Cu₂HfCl₆ (P3̄), (0001) face by rev-vdW-DF2 => E_vac − E_VBM 6.04 eV
41% GaAs-alloyed GaP:Be (N_Be = 10^19.12 cm⁻³, T_growth = 920 °C, anion share = 0.55) by HSE (33% exact exchange) with charged-cell correction => acceptor level EA 0.0315 eV
Al₄₃In₅N₄₈:Ge by VASP (PBEsol, Makov-Payne) => (+/−) level depth -0.157 eV, effective electron correlation energy U 0.407 eV
Cu with 0.088% Zr, 150 nm grains and Σ5(310) boundaries by PBE activation and segregation energies in a Korhonen-type stress, solute and void model => log10 lifetime (h) 6.40
Ti/2-layer AlP/GaP(110) stack by our DFT code (PBE) => electron barrier Φe 1.74 eV, work of separation (WoS) 2.15 J/m2, Schottky pinning parameter S 0.11
Li₇Mg₂Ga₇O₁₆ (P2/m) by DFT-r2SCAN => hydrogenic donor binding energy 36.86 meV, aB* of a hydrogen-like donor 13.2 Å, static dielectric constant for point-charge screening 14.6
AuMoS2 (P-6m2) by DFT-PBE => atomic volume 17.6 Å³ per atom
AcRu2Si2 (I4/mmm), (001) surface by DFT-PBE => work function 1.86 eV
PdAs₂O₆ (palladium(II) metaarsenate) (P3̄1m) by r²SCAN+rVV10 => ΔHf -1.16 eV/atom
gamma′-trinickel aluminide, without spin polarization by DFT-PBE => density 7.44 g/cm³, cohesive energy 4.85 eV/atom, density of states at the Fermi energy 1.42 per eV per atom [experiment: Ni3Al (L1_2, Pm-3m): cohesive energy = 4.62 eV per atom; Ni3Al (Pm-3m): density = 7.5 g/cm³]
KErBr₄ (P2/c) by DFT-r2SCAN => atomic volume 37.0 Å³ per atom
Ra₃BiN (Pm3̄m) by r²SCAN+rVV10 => ΔHf -0.80 eV/atom